{"compound": "Sc3Tl4 intermetallic", "space_group": "R-3, no. 148", "method": "DFT (r2SCAN)", "magnetic moment [μB per atom]": 0.0}
{"compound": "Al4SiO8(20-1) slab", "space_group": "C2/m, no. 12", "method": "DFT (r2SCAN)", "ionization potential (IP) [eV]": 8.5}
{"compound": "MnFe4Ga intermetallic", "space_group": "P-3m1, no. 164", "method": "DFT (r2SCAN)", "largest atomic magnetic moment [μB]": 3.28, "μ0M [T]": 2.07, "magnitude of the spin polarization at the Fermi level [%]": 24, "FM stabilisation energy against the most favourable competing order [meV per magnetic atom]": 60}
{"compound": "Sc4AsTe3", "space_group": "I4/mmm, no. 139", "method": "r2SCAN+rVV10", "theoretical density [g/cm³]": 5.49, "E_hull (compound itself excluded from the hull) [meV atom⁻¹]": 87, "E_coh [eV per atom]": 4.81, "N(EF) [per eV per atom]": 0.48}
{"compound": "PuSn3 intermetallic", "space_group": "Pm-3m, no. 221", "method": "DFT (r2SCAN)", "magnetic moment [μB per atom]": 0.0}
{"compound": "MnGaAl2 intermetallic", "space_group": "I4/mmm, no. 139", "method": "DFT (r2SCAN)", "theoretical density [g/cm³]": 5.07, "E_hull (compound itself excluded from the hull) [meV atom⁻¹]": 23, "E_coh [eV per atom]": 3.49, "N(EF) [per eV per atom]": 0.33}
{"compound": "Li5Fe5Ti2O12 (lithium iron titanium oxide)", "space_group": "P1, no. 1", "method": "DFT (r2SCAN)", "theoretical density [g/cm³]": 4.61, "E_hull (compound itself excluded from the hull) [meV atom⁻¹]": 61, "E_coh [eV per atom]": 5.28}
{"compound": "Nb2FeB2 (niobium iron boride)", "space_group": "P4/mbm, no. 127", "method": "DFT (r2SCAN)", "computed VBM–CBM gap [eV]": 0.0}